{"formula": "RbK2PdF6", "sg": "P21/c, #14", "xc": "r2SCAN", "magnetisation [T]": 0.064}
{"formula": "ordered Cs0.5K0.5EuBi", "sg": "P4mm, #99", "xc": "r2SCAN+rVV10", "magnetisation [T]": 0.60}
{"formula": "NiIr6Ga5", "sg": "Immm, #71", "xc": "r2SCAN", "magnetisation [T]": 0.12, "spin polarisation at Fermi level [%]": -44}
{"formula": "CaCoTeO6", "sg": "C2, #5", "xc": "r2SCAN+U", "magnetisation [T]": 0.11}
{"formula": "Fe5Ni", "sg": "Cmmm, #65", "xc": "r2SCAN", "magnetisation [T]": 2.44, "spin polarisation at Fermi level [%]": -48}
{"formula": "LiAgRhF6", "sg": "P-31c, #163", "xc": "r2SCAN", "magnetisation [T]": 0.10, "spin polarisation at Fermi level [%]": -100}
{"formula": "NH4CuPO4·H2O", "sg": "P21/c, #14", "xc": "r2SCAN+rVV10", "magnetisation [T]": 0.050}
{"formula": "Zr3Co2Ru", "sg": "P4/mmm, #123", "xc": "r2SCAN", "magnetisation [T]": 0.23, "spin polarisation at Fermi level [%]": 46}